Calculated properties

## bixbyite In2O3, pair made of a F-on-O substitution and F at an interstitial site, charge +1, spin 1/2, about C1 symmetry, nucleus: F with 3 In at 2.12 to 2.28 Å and 1 F at 2.41 Å, part of the defect, 4.31 Å from the atom with the most spin
DD-PBE0 on HSE06 geometries results
isotropic ¹⁹F hyperfine coupling a: -1.98 MHz
axial ¹⁹F hyperfine coupling b (A∥ = a + 2b): 1.27 MHz
net spin on the atom (in its Voronoi cell): 0.000 electrons

## 4H-SiC, pair made of a C self-interstitial and F at an interstitial site, 4H polytype, charge -2, spin 1/2, about Cs symmetry, nucleus: F with 4 Si at 1.91 to 2.05 Å, part of the defect, 2.39 Å from the atom with the most spin
HSE06 hybrid DFT results
remark: in a test radical the isotropic part was over 25% off the all-electron value
isotropic ¹⁹F hyperfine coupling a: -8.34 MHz
axial ¹⁹F hyperfine coupling b (A∥ = a + 2b): 3.55 MHz